First-principles data

crystal & space group & theory & remark & lowest optical-branch frequency at the BZ center (negative for an imaginary mode) [cm^-1] \\
\hline
MgSc3In2 & P-3m1 & PET-OMAD-S (machine-learned potential) & - & 56.97 \\
monoclinic ordered Cs0.2Rb0.8F & #12 & PET-MAD-S 1.6 (machine-learned potential) & - & 47.27 \\
Na2Ta2SeS3 & P3m1 & GGA-PBEsol & - & 39.25 \\
tetragonal SnAuMg2 & #123 & GGA-PBEsol & - & 48.10 \\
orthorhombic Au6La5Sr & #65 & GGA-PBEsol & - & 20.10 \\
orthorhombic CoCr2C & #62 & MACE-MPA-0 (machine-learned potential) & - & 113.3 \\
tetragonal NiMo4Ta5 & #123 & SevenNet-0 (machine-learned potential) & - & 34.82 \\
rhombohedral InTi2S & #160 & GGA-PBEsol & - & 90.38 \\
monoclinic Mo2N3 & #8 & MACE-MPA-0 (machine-learned potential) & - & 112.5 \\
Zr2NiAsP & P63/mmc & PET-OMat-S (machine-learned potential) & - & 76.66 \\
trigonal CrLiCs2Br6 & #164 & GGA-PBEsol & - & 37.18 \\
RbKSe5 & Cm & GGA-PBEsol & - & 49.55 \\
hexagonal MoHf5N6 & #189 & PET-OMat-S (machine-learned potential) & - & 119.5 \\
RuCu2Al3 & P4/mmm & PET-OMat-S (machine-learned potential) & - & 113.6 \\
rhombohedral Zn3Au3Ti & #148 & r²SCAN & doubtful & 48.36 \\
cubic SrBaSi & #216 & GGA-PBEsol & - & 96.99 \\
tetragonal RhIr2Fe & #139 & GGA-PBEsol & - & 143.7 \\
cubic InZnAgPd & #216 & PET-OMat-S (machine-learned potential) & - & 86.68 \\
tetragonal CuCo4Ti5 & #123 & PET-OMat-S (machine-learned potential) & - & 58.34 \\
hexagonal Ga3RuCa2 & #194 & GGA-PBEsol & - & 93.60 \\
MnPt3Sb8 & R-3 & MACE-MPA-0 (machine-learned potential) & not the ground state & 57.92 \\
hexagonal Al3Au2RhHf3 & #189 & PET-MAD-S 1.6 (machine-learned potential) & - & 101.8 \\
tetragonal AlCo2W & #123 & EAM (force field) & - & 158.8 \\
Ti5CuAl4 & P4/mmm & r²SCAN & - & 83.51 \\